Calculated properties

When the (111) surface of MgIn5S8 (F-43m) is calculated with DFT (r2SCAN), the surface energy per unit area is 0.19 J/m2.

We ran the Bethe-Salpeter equation for an X-ray absorption spectrum (on r2SCAN's bands) on ramsdellite TiO2 (element: O, site: O2) (remark: at one of O's 2 sites) and found that its O K-edge XANES first-peak cross section (BSE) is 2.18 Mb.

We ran the RPA on formation and cohesion (on r2SCAN's orbitals) on Cu8As (No. 139) and found that its E_coh (RPA) is 3.21 eV per atom.

When Mo2TaTi2 (No. 166) is calculated with OFR2, the mean atomic volume is 16.1 Å3/atom.

We ran r2SCAN+rVV10 on ordered TbTe0.25S0.75 (No. 194) (remark: 4f levels left out) and found that its theoretical energy gap is 0.00 eV.

When tetragonal LaVO4 (I41/amd) is calculated with HSE06+D3, the magnetic moment per atom is 0.00 Bohr magnetons per atom.

We ran DFT (r2SCAN) on Ga3ZnCa2 (No. 8) and found that its principal plasma energy ratio ħω_p,mid/ħω_p,max is 0.88, its flat-surface absorptance averaged over the solar spectrum is 45 %, its daylight transmittance at a film thickness of 10 nm is 16 %, its Q_LSP (−ε′/ε″) at 633 nm is 0.00, its 633 nm reflectivity is 53 % and its difference in reflectivity between polarization directions at a wavelength of 633 nm is 5 points.

When Mg5CaO6 (No. 12) is calculated with DFT (r2SCAN), the lattice thermal conductivity along the a axis at 300 K from the Boltzmann transport equation with r2SCAN is 14.83 W m⁻¹ K⁻¹, the b-axis lattice thermal conductivity at 300 K from the Boltzmann transport equation with r2SCAN is 13.47 W m⁻¹ K⁻¹, the c-axis lattice thermal conductivity at 300 K from the Boltzmann transport equation with r2SCAN is 15.66 W m⁻¹ K⁻¹, the phonon mean free path at 50% cumulative lattice thermal conductivity at 300 K (BTE, r2SCAN) is 41.2 nm, the direction-averaged phonon thermal conductivity of the isotopically pure crystal at 300 K from the Boltzmann transport equation with r2SCAN is 15.00 W m⁻¹ K⁻¹ and the fractional four-phonon contribution to the inverse lifetime of heat-carrying phonons at 300 K from Boltzmann transport theory at the r2SCAN level is 8.4 %.

When Al2ZnGeN4 (No. 121) is calculated with DFT (r2SCAN), the lattice thermal conductivity along the a axis at 300 K from the Boltzmann transport equation with r2SCAN is 82.09 W m⁻¹ K⁻¹, the b-axis lattice thermal conductivity at 300 K from the Boltzmann transport equation with r2SCAN is 82.09 W m⁻¹ K⁻¹, the c-axis lattice thermal conductivity at 300 K from the Boltzmann transport equation with r2SCAN is 73.65 W m⁻¹ K⁻¹, the phonon mean free path at 50% cumulative lattice thermal conductivity at 300 K (BTE, r2SCAN) is 334.7 nm, the direction-averaged phonon thermal conductivity of the isotopically pure crystal at 300 K from the Boltzmann transport equation with r2SCAN is 86.87 W m⁻¹ K⁻¹ and the fractional four-phonon contribution to the inverse lifetime of heat-carrying phonons at 300 K from Boltzmann transport theory at the r2SCAN level is 3.0 %.

When K3AsSe3 (No. 198) is calculated with hybrid DFT (HSE06), the theoretical energy gap is 3.00 eV.

We ran DFT (r2SCAN) on AlCrFe2(210) surface (No. 216) and found that its vacuum work function is 4.27 eV.

When Cu2La3Ge4 (No. 189) is calculated with DFT (r2SCAN), the principal plasma energy ratio ħω_p,mid/ħω_p,max is 1, the flat-surface absorptance averaged over the solar spectrum is 50 %, the daylight transmittance at a film thickness of 10 nm is 29 %, the Q_LSP (−ε′/ε″) at 633 nm is 0.00, the 633 nm reflectivity is 46 % and the difference in reflectivity between polarization directions at a wavelength of 633 nm is 13 points.

We ran DFT (r2SCAN) on In5CdS8 (No. 216) and found that its mean atomic volume is 23.6 Å3/atom.

We ran DFT (r2SCAN) on AgBaO2(100) surface (No. 123) and found that its vacuum work function is 5.05 eV.

We ran r2SCAN+rVV10 on Gd5S7 (C2/m) and found that its volumetric mass density is 5.99 g/cm3, its ΔE vs. competing phases is 5 meV atom⁻¹, its E_coh is 5.96 eV per atom and its DOS at E_F is 0.14 per eV per atom.

When Ru4MgSc3 (No. 229) is calculated with DFT (r2SCAN), the modulus of rigidity (G) is 56 GPa and the Young's modulus (Y) is 149 GPa.